Simulation summary

crystal, system, functional, remark, "log10 of the equilibrium fractional coverage by the intact molecule, ignoring reactions (250 °C)"
"Si(100)-2×1:H, with a single H on every dimer atom", "tricarbonyl(cycloheptatriene)molybdenum adsorbed, A = 1.18 nm², P = 10 Pa", transition-state theory on rev-vdW-DF2//r2SCAN+rVV10, not checked against measurements, -9.7